Task: estimate the r2SCAN on HSE06 geometries result for B on Ga's site next to P on N's site in wurtzite GaN in P63mc (charge +1, spin 1/2, about Cs symmetry, nucleus: Ga with 4 N at 1.93 to 2.00 Å, 4.37 Å from the atom with the most spin, mean of 2 alike) (remark: this charge is never the stable one; the isotropic part lacks core polarization; in a test radical the isotropic part was over 25% off the all-electron value).
Answer: A_iso(⁶⁹Ga) -23.2 MHz and anisotropic part (A∥ − a_iso)/2 of the ⁶⁹Ga hyperfine interaction 2.31 MHz

Q: What does HSE give for an antimony substitutional on selenium in clausthalite (lead selenide) (remark: this method missed its lab check)?
A: The maximum stable charge state is 0.00 e and the lowest value of q among the stable charge states is -1 e.

Task: estimate the r²SCAN result for oxygen vacancy with incorporated hydrogen near the interface between amorphous HfO2 and the amorphous InGaZnO4 beneath it (6.3 Å from interface 1 on the amorphous InGaZnO4 side) (remark: one site in one model; shallow levels aren't counted; the passivant doesn't stay bonded at the defect; includes a wider rearrangement of the stack; its depth differs with its charge).
Answer: most stable charge state over the full EF range of the a-InGaZnO4 bandgap 3 e

Task: estimate the r2SCAN+rVV10 result for the reaction O-H* + O-SiH3* → (O)2SiH2* + H2 (later ligand exchange; following O-H* + SiH3(NiPr2) → O-SiH3* + HNiPr2; the grafted Si is bonded to two O of the surface) on monoclinic HfO2(-111) hydroxylated to 2.3 terminal OH/nm² and 2.3 bridging OH/nm² (simulation cell of area 1.31 nm²) (remark: the saddle covers only a later part of the step).
Answer: dTS(H-H) for the new bond 0.93 angstrom, TS bond length of the scissile O-H bond 1.31 angstrom, TS bond length of the scissile Si-H bond 2.58 angstrom, TS bond length of the scissile Hf-H bond 4.53 angstrom and lower bound on the magnitude of the TS imaginary frequency 581 1/cm